Within transition-state theory on HSE06-D3(BJ)//r²SCAN+rVV10, the reaction O-[C8H11O2Si]* + Hf(NMe2)4 → O-Hf(NMe2)3* + [C8H11O2Si]NMe2 (Hf(NMe2)4 = tetrakis(dimethylamido)hafnium) at a full inhibitor layer of trimethoxy(phenyl)silane (bound by SiPh(OMe)3 + H* → SiC8H11O2* + CH4O; 2.1 per nm²) on amorphous SiO2 with 4.1 OH per nm² (1.45 nm² cell, gas at 10 Pa) (remark: not checked against measurements; one patch of a glass that a learned potential made; the slab has a lower form; with estimated vibrations) is found to have a log10 of net reaction events per site per second at 150 °C, disregarding competing reactions of -19.2, a log10 of net reaction events per site per second at 250 °C, disregarding competing reactions of -16.9 and a log10 of net reaction events per site per second at 350 °C, disregarding competing reactions of -15.3.